dissociation step *Ru(CH3)(CO) → *Ru(CO) + *CH3 on the (0001) facet of Ru; optB88-vdW//rev-vdW-DF2 (remark: this method puts whole depositions too far uphill); reaction energy (each species adsorbed separately) 0.11 eV
gas-phase reaction Nb(NEt2)5 + NH3 → Nb(NH2)(NEt2)4 + HNEt2; transition-state theory on r2SCAN-D4//PBE0-D3(BJ) (remark: not checked against measurements; the barrier from the reactants' complex may be much higher); log10 of the rate per molecule in s⁻¹ under 100 Pa of the co-reactant (200 °C) -2.7; log10 of the rate per molecule in s⁻¹ under 100 Pa of the co-reactant (300 °C) -1.8; log10 of the rate per molecule in s⁻¹ under 100 Pa of the co-reactant (400 °C) -1.2
gas-phase dissociative ionization e⁻ + LaCl2(NHMe) → LaCl2 + NHMe⁺ (rearranged) + 2 e⁻; r2SCAN-D4//ωB97X-D3(BJ) (remark: not checked against measurements); thermochemical threshold energy at 0 K 9.89 eV
dissociative electron capture by gaseous TiF2(OH) to give TiF(OH)⁻ and atomic fluorine; r2SCAN-D4//ωB97X-D3(BJ) (remark: not checked against measurements); thermochemical threshold energy at 0 K 5.94 eV
gaseous HfCl4(py), name: tetrachloro(pyridine)hafnium; binary-encounter-Bethe (BEB) theory on Hartree-Fock orbitals with an ωB97M-V threshold (remark: not checked against measurements; Hartree-Fock's electronic state may differ from DFT's); total electron-impact ionization cross section at 12 eV 0.258 Å²; total electron-impact ionization cross section at 15 eV 2.97 Å²; total electron-impact ionization cross section at 20 eV 9.05 Å²; total electron-impact ionization cross section at 30 eV 17.6 Å²; total electron-impact ionization cross section at 50 eV 24.9 Å²; total electron-impact ionization cross section at 70 eV 26.5 Å²
amorphous Sc2O3, reaction Sc-O + H2O → Sc-OH + H-O of one molecule with one Sc-O bond, at one 2.11 Å bond picked for a low transition state and for a low product, with the attacked Sc bonded to 6 O, and the leaving O to 4 Sc at angles of 101°, 104° and 113° to the bond; PBE0-D3(BJ) on r2SCAN+rVV10 geometries (remark: a learned potential made the glass); computed gap of the cell at Γ (before the molecule comes) 5.94 eV; computed gap of the cell at Γ (with the molecule beside it, before it reacts) 6.01 eV
the aqueous half-reaction [Cu(H2NSO3)(H2O)5]⁺ + e⁻ ⇌ [Cu(H2NSO3)(H2O)3] + 2 H2O, ligand, in any protonation state: sulfamate; ωB97M-V/SMD//B3LYP-D4 with 12 explicit outer waters (remark: the method's mean absolute error on like measurements is 0.19 V); standard reduction potential vs SHE 0.35 V
α-quartz SiO2 [P3221], vacancy of O, net spin 1 μB at charge +1 and 0 μB at charge 0, in a metastable form at charge +1; DD-r2SCAN (remark: one charge is never the lowest (negative U)); transition level above valence band (+1/0) 3.28 eV; transition level below conduction band (+1/0) 7.30 eV
zinc-blende InP [F-43m], Sb on In's site, charge +1, 1 unpaired electron, no free-carrier scattering, 1e20 defects/cm³; PBEsol (partly with r2SCAN force constants) + T-matrix and Boltzmann transport (remark: the same calculation in r2SCAN missed its lab check on dopants that give free carriers; the defect's scattering is probably a little low; leaves out scattering by the defect's spin or reorientation; from a small supercell, whose images affect the defect strongly); lattice thermal conductivity at 300 K (free paths limited by boundaries to 20 nm) 3.63 W/(m K); lattice thermal conductivity at 300 K (free paths limited by boundaries to 100 nm) 7.49 W/(m K); lattice thermal conductivity at 300 K (free paths limited by boundaries to 1000 nm) 13.0 W/(m K)
one He atom on free-standing graphene with a six-atom hole (one ring) whose 6 rim atoms each carry one H; HSE06-D3(BJ) on r2SCAN+rVV10 geometries (remark: r2SCAN+rVV10 missed its lab check on the few such cases measured); adsorption energy (in its physisorption well, negative if bound) -0.025 eV
gaseous GeH2(OH)2, name: dihydroxygermane; r2SCAN-D4//ωB97X-D3(BJ) (remark: not checked against measurements; the ion is at best metastable); adiabatic electron affinity -0.43 eV; anion vertical detachment energy 1.10 eV
aqueous conversion of [MoO2(C2H4NO2)(C2H5NO2)(OH)] (distorted octahedral, singlet, ligand bound by 1 amine N and 2 carboxyl O, protonated at amine N) to [MoO2(C2H5NO2)2(OH)2] (octahedral, singlet, ligand bound by 2 carboxyl O, protonated at amine N ×2), balanced by liquid water; ligand, in any protonation state: glycinate; LC-ωPBE-D3(BJ)/SMD//B3LYP-D4 with no outer waters (remark: not checked against measurements); standard Gibbs energy change at 25 °C 39.8 kJ/mol
BH2F/Mo(321); detailed balance with unit sticking on RPBE//rev-vdW-DF2 (remark: the same calculation in rev-vdW-DF2 missed its lab check on binding energies); log10 of the desorption rate constant in s⁻¹ (200 °C) 2.1; log10 of the desorption rate constant in s⁻¹ (300 °C) 4.6; log10 of the desorption rate constant in s⁻¹ (400 °C) 6.4
amorphous ternary oxide containing indium and zinc in a mole ratio of 1 to 5, Zn atom (bonded to 3 O; to 4 O without the defect; 3.74 Å from the defect) at an O vacancy holding one H (charge -1; as H on metal; the missing O was bonded to 1 In and 3 Zn; nearest metals Zn at 1.8 Å, Zn at 2.2 Å, In at 2.3 Å, Zn at 2.5 Å and Zn at 3.1 Å); DFT-r2SCAN (remark: such values missed their lab check; a learned potential made the glass; it may ionize in a larger cell; metals trap two of the electrons, and in HSE06 such forms are almost never as stable as charge +1); quadrupole coupling C_Q of ⁶⁷Zn 23.6 MHz; field-gradient asymmetry η 0.56
cubic dysprosia, P_O; DFT-HSE06 (remark: a further charge may be stable; not checked against measurements); highest stable charge 5 e; lowest stable charge -1 e
Al (aluminum) [Fm-3m, #225], freestanding 1.15-nm-thick (111)-oriented thin film, 5 atomic layers, with 7.3 N atoms/nm² adsorbed in an ordered layer on the top face; DFT-r2SCAN; height of N above the film's highest atom -0.50 Å; shortest distance from adsorbed N to Al 1.80 Å